Calculated properties

Q: What does HISS give for S on N's site with added H near the interface of SiO2 on the polar faces of GaN (3.9 Å into the GaN from interface 1, the Ga face, (0001), of GaN against SiO2) (remark: one site in one model; a metastable level in HSE06; the same calculation in HSE06 missed its lab check)?
A: The transition level above valence band of GaN (+2/+1) is 3.79 eV and the transition level above valence band of GaN (+1/0) is 2.40 eV.